First-principles data

formula, space group, theory, remark, net moment [μB per atom]
TcZr3Ba24O31F, P4mm, DFT-r2SCAN, the magnetic order is undecided, 0.07
calcium iron oxide Ca2Fe2O5, P-3m1, r2SCAN+U, -, 0.00
Co4La3Si2B2Br, P4/mmm, DFT-r2SCAN, -, 0.00
strontium cadmium sulfide Sr2CdS3, P-3m1, DFT-r2SCAN, -, 0.00
Mg2HgF6, P42/mnm, DFT-r2SCAN, -, 0.00
CaSc7V7O32S, Fmm2, DFT-HSE06, -, 0.00
Lu-Ni compound Lu3Ni25, P3m1, DFT-r2SCAN, -, 0.47
copper vanadium oxide CuV2O6, C2/c, r2SCAN+U, -, 0.00
Cu4Te2SI, I-42m, DFT-r2SCAN, -, 0.00
VTi3Ba2As4O2, Cmmm, DFT-r2SCAN, -, 0.00
PbAcBi11Sc10TiO36, P1, DFT-r2SCAN, -, 0.00
zinc indium iodide ZnInI3, P42/nmc, r2SCAN+rVV10, -, 0.00